Computed values

| Crystal | Space group | Case | Theory | Remark | Result |
|---|---|---|---|---|---|
| Ta2VO6 | P42/mnm | Bi substituting for Ta, 1 in 8 | DFT-HSE06 | not the ground state | theoretical gap between filled and empty levels 1.172 eV; net spin moment of the cell 10 μB; largest spin moment on one atom 2.332 μB |
| In4GaAs3Sb2 | Cm, No. 8 | - | DFT-HSE06 | - | theoretical gap between filled and empty levels 0.083 eV |